Calculated properties

Within r²SCAN, columbite CaNb₂O₆ is found to have a theoretical density of 4.72 g/cm^3, a decomposition energy (negative if stable) of -34 meV atom⁻¹ and a cohesive energy of the solid of 6.68 eV atom⁻¹. In the lab, it shows a density of 4.72 g/cm³.
Within r²SCAN, Hf2 In1 N1 (P6₃/mmc, no. 194) is found to have a theoretical density of 12.07 g/cm^3, a decomposition energy (negative if stable) of -30 meV atom⁻¹ and a total DOS at the Fermi energy of 0.36 per eV per atom.
Within GGA-PBEsol, H1 N1 V2 (R3̄m, no. 166) is found to have a theoretical density of 6.15 g/cm^3 and a total DOS at the Fermi energy of 0.43 per eV per atom.
Within r²SCAN, As4 Ba3 Si2 (C2/c, no. 15) is found to have a theoretical density of 4.61 g/cm^3, a decomposition energy (negative if stable) of -13 meV atom⁻¹ and a cohesive energy of the solid of 3.99 eV atom⁻¹.
Ge1 Pd1 Sc1 (P6̄2m, no. 189) was studied in r²SCAN, where its theoretical density equals 7.25 g/cm^3, its decomposition energy (negative if stable) equals -59 meV atom⁻¹, its cohesive energy of the solid equals 4.98 eV atom⁻¹ and its total DOS at the Fermi energy equals 0.59 per eV per atom.
Within r2SCAN+rVV10, As1 Bi1 Sc2 (P6₃/mmc, no. 194) is found to have a theoretical density of 6.61 g/cm^3, a decomposition energy (negative if stable) of 14 meV atom⁻¹, a cohesive energy of the solid of 4.73 eV atom⁻¹ and a total DOS at the Fermi energy of 0.24 per eV per atom.
Within r²SCAN, Mg2MnPd5 (Pbam) is found to have a theoretical density of 8.66 g/cm^3, a decomposition energy (negative if stable) of 8 meV atom⁻¹, a cohesive energy of the solid of 3.97 eV atom⁻¹ and a total DOS at the Fermi energy of 0.28 per eV per atom.
Cu3PS4 (Pmn21) was studied in r2SCAN+rVV10, where its theoretical density equals 4.29 g/cm^3, its decomposition energy (negative if stable) equals -70 meV atom⁻¹ and its cohesive energy of the solid equals 3.91 eV atom⁻¹.